According to hybrid DFT (HSE06), Ag2SiTe3 (Cm, no. 8) has a theoretical energy band gap of 0.00 eV.
According to r2SCAN+D3(BJ), C4H8N12Se6 (P21/c) (remark: doubtful: the gap is so narrow that the bands may be crossed or inverted) has a theoretical energy band gap of 0.06 eV.
According to DFT-PBEsol, Cr3Zn3O8 (R-3m) (spins 120° order) has a theoretical energy band gap of 0.00 eV.
According to hybrid DFT (HSE06), BiPTe2S4 (P1, no. 1) has a theoretical energy band gap of 1.68 eV.
At the DFT (r2SCAN) level, intermetallic AgCu3Al3 (R3m, no. 160) shows a theoretical energy band gap of 0.00 eV.
At the hybrid DFT (HSE06) level, NpCl3 (P63/m) shows a theoretical energy band gap of 3.09 eV.
At the hybrid DFT (HSE06) level, ThPb (R-3m) shows a theoretical energy band gap of 0.00 eV.
According to optB88-vdW+SOC, C15 PuPt2 has a theoretical energy band gap of 0.00 eV. Experiment gives it a band gap of 0 eV (MgCu2 type, metallic, no gap).
According to GLLB-SC, the tungsten aluminum oxide WAlO4 (C2/m, no. 12) (biaxially strained by +1.2% in the (001) plane) has a theoretical energy band gap of 1.98 eV.
According to LMBJ, Mg2ZnSe2Te (Cmc21, no. 36) has a theoretical energy band gap of 3.35 eV.
According to DFT-PBEsol, Pb3Zn2STe4 (R3m, no. 160) (under 6 GPa) has a theoretical energy band gap of 0.00 eV.
According to HSE06+D3(BJ), Ca2MnO3Br (P4/nmm) (remark: not the ground state; doubtful) has a theoretical energy band gap of 1.34 eV.